At the r2SCAN meta-GGA level, a Zn atom (with a share of the trapped electrons; neighbours O at 1.94 and 2.06 Å; nearest metal Zn at 2.50 Å; 1.07 Å from the defect) at an O vacancy holding one H (charge -1; as H on metal; the missing O was bonded to 4 Zn; nearest metals Zn at 1.1 Å, Zn at 1.6 Å, Zn at 2.2 Å, Zn at 3.2 Å and Zn at 3.3 Å) in amorphous multicomponent oxide with In, Ga and Zn cations in a mole ratio of 1:1:4 (remark: such values missed their lab check; a learned potential made the glass; metals trap two of the electrons, and in HSE06 such forms are almost never as stable as charge +1; includes a lasting rearrangement of the glass) shows a ⁶⁷Zn quadrupole coupling constant (C_Q) of 39.7 MHz and an EFG tensor asymmetry of 0.68. At the r2SCAN meta-GGA level, a Zn atom (bonded to 4 O; 3.44 Å from the defect) at an O vacancy (charge +2; the missing O was bonded to 1 In, 1 Ga and 1 Zn; nearest metals Zn at 2.4 Å, In at 2.5 Å, Ga at 2.7 Å, Zn at 3.0 Å and In at 3.2 Å) in low-density amorphous structure of InGaZnO4 at 5.53 grams per cubic centimetre (remark: such values missed their lab check; a learned potential made the glass) shows a ⁶⁷Zn quadrupole coupling constant (C_Q) of 8.4 MHz and an EFG tensor asymmetry of 0.85.